| formula | symmetry | system | theory | surface energy [J/m²] |
|---|---|---|---|---|
| PbCdSe2 | P63mc | (10-10) surface, 3.7 Å film | DFT-r2SCAN | 0.29 |